Computed values

Crystal; Symmetry; Case; Functional; Remark; Result
Ca3NiZr4(AsO4)8; Fmm2; -; B3LYP; the magnetic order is undecided; "maximum local magnetic moment 1.73 μ_B; μ_0M_s 0.04 T"
Zr4SiTe2; Pnma; -; r2SCAN; -; total magnetic moment per atom 0.0 μ_B/atom
L12 ZrIr₃; -; (111) facet; RPA, on RPBE's structures; -; CO adsorption energy (RPA) -1.86 eV
α-magnesium sulphate; -; -; an optimally tuned hybrid (PBE-based); -; "calculated Eg^dir − Eg (optimally tuned hybrid) 0.09 eV; optimally tuned αSR 37.6 %; spatial spread of the Wannier orbital on which the hybrid functional is tuned 1.52 Å²"